Simulation summary

NiMn (No. 166), (0001) in-plane biaxial strain of -3% | MACE-MPA-0 (machine-learned potential) | energy difference ΔE with respect to the unstrained lattice 14.55 meV atom⁻¹ | average in-plane stress (tensile positive) -8.076 GPa
SiO2 (C2), +1.5% biaxial strain in the (001) plane | PET-OMat-S+D3(BJ) (machine-learned potential) | energy difference ΔE with respect to the unstrained lattice 2.704 meV atom⁻¹ | average in-plane stress (tensile positive) 1.686 GPa
FePtPdNi (No. 25), (001) in-plane biaxial strain of +2.4% | EAM (force field) | energy difference ΔE with respect to the unstrained lattice 5.737 meV atom⁻¹ | average in-plane stress (tensile positive) 2.672 GPa
Al3InN4 (No. 8), under uniaxial strain of -0.75% in the [010] direction | PET-OMat-S (machine-learned potential) | energy difference ΔE with respect to the unstrained lattice 0.552 meV atom⁻¹ | uniaxial stress σ (positive in tension) -2.014 GPa
hexagonal CsMgCl3 (P63/mmc), +1% biaxial strain in the (0001) plane, other dimensions held | PBEsol+D3(BJ) | energy difference ΔE with respect to the unstrained lattice 0.524 meV atom⁻¹ | average in-plane stress (tensile positive) 0.492 GPa
In2Ga2AlAs5 (R3m), -0.5% uniaxial strain along [11-20] | PET-OMat-S (machine-learned potential) | energy difference ΔE with respect to the unstrained lattice 0.164 meV atom⁻¹ | uniaxial stress σ (positive in tension) -0.405 GPa
Li2SnMoO6 (R-3), -4.5% biaxial strain in the (0001) plane | PET-OMAD-S (machine-learned potential) | energy difference ΔE with respect to the unstrained lattice 29.64 meV atom⁻¹ | average in-plane stress (tensile positive) -10.84 GPa
Hf2TiSe6, 2D sheet, uniaxially strained in-plane by +2%, normal to a shortest lattice vector | DFT-PBEsol | energy difference ΔE with respect to the unstrained lattice 2.538 meV atom⁻¹ | in-plane uniaxial stress (+ tensile, − compressive) 1.174 N/m
YO (No. 216), (110) in-plane biaxial strain of +1% | CHGNet 0.3.0 (machine-learned potential) | energy difference ΔE with respect to the unstrained lattice 0.669 meV atom⁻¹ | average in-plane stress (tensile positive) 0.653 GPa
Hg2Zn3SeTe4 (Imm2), +1.5% biaxial strain in the (001) plane | PET-OMat-S (machine-learned potential) | energy difference ΔE with respect to the unstrained lattice 2.077 meV atom⁻¹ | average in-plane stress (tensile positive) 0.710 GPa
CdHgSSe (No. 156), (0001) in-plane biaxial strain of -3% | optB88-vdW | energy difference ΔE with respect to the unstrained lattice 12.42 meV atom⁻¹ | average in-plane stress (tensile positive) -2.325 GPa
InGaP2 (No. 156), under uniaxial strain of +0.8% in the [0001] direction | DFT (LDA) | energy difference ΔE with respect to the unstrained lattice 0.628 meV atom⁻¹ | uniaxial stress σ (positive in tension) 1.211 GPa
SrCaTi2O6 (No. 65), (001) in-plane biaxial strain of -1% | rigid-ion Morse (force field) | energy difference ΔE with respect to the unstrained lattice 1.970 meV atom⁻¹ | average in-plane stress (tensile positive) -2.700 GPa
TiAl (No. 187), under biaxial strain of +3% in the (0001) plane, other dimensions fixed | PET-OMat-S (machine-learned potential) | energy difference ΔE with respect to the unstrained lattice 18.44 meV atom⁻¹ | average in-plane stress (tensile positive) 5.302 GPa
TiO2 (No. 154), +1.6% [1-100] uniaxial strain, lateral dimensions fixed | DFT-PBEsol | energy difference ΔE with respect to the unstrained lattice 1.279 meV atom⁻¹ | uniaxial stress σ (positive in tension) 1.608 GPa
SnGeO4 (No. 65), under uniaxial strain of +1.5% in the [010] direction | DFT-PBE | energy difference ΔE with respect to the unstrained lattice 2.464 meV atom⁻¹ | uniaxial stress σ (positive in tension) 5.050 GPa
HfSn3Se8 (P-3m1), -3.6% biaxial strain in the (0001) plane | PET-OMat-S+D3(BJ) (machine-learned potential) | energy difference ΔE with respect to the unstrained lattice 27.99 meV atom⁻¹ | average in-plane stress (tensile positive) -5.056 GPa
layered perovskite Sr2RuO4 (No. 139), under uniaxial strain of +1% in the [100] direction | PET-OMat-S (machine-learned potential) | energy difference ΔE with respect to the unstrained lattice 0.626 meV atom⁻¹ | uniaxial stress σ (positive in tension) 1.531 GPa
HfZrO4 (No. 115), (001) in-plane biaxial strain of +1.6% | PET-OMat-S (machine-learned potential) | energy difference ΔE with respect to the unstrained lattice 9.782 meV atom⁻¹ | average in-plane stress (tensile positive) 8.346 GPa
Ag (No. 12), (001) in-plane biaxial strain of -1.2% | EAM (force field) (remark: doubtful) | energy difference ΔE with respect to the unstrained lattice 1.259 meV atom⁻¹ | average in-plane stress (tensile positive) -1.016 GPa
Mo4GaTe8 (No. 216), (001) in-plane biaxial strain of -1% | PET-OMat-S (machine-learned potential) | energy difference ΔE with respect to the unstrained lattice 2.058 meV atom⁻¹ | average in-plane stress (tensile positive) -1.347 GPa
CdSnSb2 (No. 122), (001) in-plane biaxial strain of +0.75% | DFT-r2SCAN | energy difference ΔE with respect to the unstrained lattice 0.606 meV atom⁻¹ | average in-plane stress (tensile positive) 0.414 GPa
Mn2ZrTiO6 (R3), +1% uniaxial strain along [1-100] | rigid-ion Morse (force field) | energy difference ΔE with respect to the unstrained lattice 0.797 meV atom⁻¹ | uniaxial stress σ (positive in tension) 2.111 GPa
LuScTa2O8 (No. 3), under uniaxial strain of +2.25% in the [001] direction | DFT-PBE | energy difference ΔE with respect to the unstrained lattice 3.742 meV atom⁻¹ | uniaxial stress σ (positive in tension) 4.529 GPa
MgCd2HgSe4 (No. 25), +3% [010] uniaxial strain, lateral dimensions fixed | MACE-MPA-0 (machine-learned potential) | energy difference ΔE with respect to the unstrained lattice 5.035 meV atom⁻¹ | uniaxial stress σ (positive in tension) 1.783 GPa
Ni2GeSi (No. 25), (001) in-plane biaxial strain of -1% | PET-OMat-S (machine-learned potential) | energy difference ΔE with respect to the unstrained lattice 1.906 meV atom⁻¹ | average in-plane stress (tensile positive) -2.513 GPa
SnGeSi2O8 (Pm), -2% biaxial strain in the (001) plane | rigid-ion Morse (force field) | energy difference ΔE with respect to the unstrained lattice 11.08 meV atom⁻¹ | average in-plane stress (tensile positive) -9.527 GPa
GeSi3 (No. 160), under uniaxial strain of +1.2% in the [0001] direction | PET-OMat-S (machine-learned potential) | energy difference ΔE with respect to the unstrained lattice 1.499 meV atom⁻¹ | uniaxial stress σ (positive in tension) 1.885 GPa
Sn3SeTe2 (P-3m1), +2.4% biaxial strain in the (0001) plane | DFT-PBEsol | energy difference ΔE with respect to the unstrained lattice 6.982 meV atom⁻¹ | average in-plane stress (tensile positive) 1.558 GPa
Cd5S3Se2 (Cm), -3% biaxial strain in the (001) plane | PET-OMAD-S (machine-learned potential) | energy difference ΔE with respect to the unstrained lattice 8.829 meV atom⁻¹ | average in-plane stress (tensile positive) -1.851 GPa
Na3AgO (No. 221), (001) in-plane biaxial strain of -2.4% | MACE-MPA-0 (machine-learned potential) | energy difference ΔE with respect to the unstrained lattice 4.904 meV atom⁻¹ | average in-plane stress (tensile positive) -1.598 GPa
KPd2O3 (No. 166), under biaxial strain of +1% in the (0001) plane, other dimensions fixed | PET-OMat-S (machine-learned potential) | energy difference ΔE with respect to the unstrained lattice 1.827 meV atom⁻¹ | average in-plane stress (tensile positive) 1.658 GPa